HSE06 ΔSCF on r2SCAN+rVV10 geometries predicts that a C atom (in C9H24N3Zr; bonded to 3 H and N; 3.3 Å above the adsorbate-free surface's top heavy atom) of the adsorbed product of the step O-H* + Zr(NEtMe)4 → O-Zr(NEtMe)3* + HNEtMe on α-cristobalite SiO₂(101) with 4.9 Q³ silanols/nm² (θ = 0.61 nm⁻²) (remark: not checked against measurements; the product may have lower forms) has a C 1s core-level shift (CLS) referenced to C bonded to 3 H and N in a free Zr(NMeEt)4 molecule of 0.33 eV.
RPBE ΔSCF on r2SCAN+rVV10 geometries predicts that a C atom (bonded to 2 H, C and Si) of intact adsorbed Si(nPr)Cl3 on Ru(0001) (clean surface) (θ = 0.99 nm⁻²) (remark: not checked against measurements; at best metastable, as a reacted form is lower) has a core-level C 1s binding-energy shift (relative to C bonded to 2 H, C and Si in gaseous Si(nPr)Cl3, after adding the adsorbate-free surface's work function) of -1.12 eV.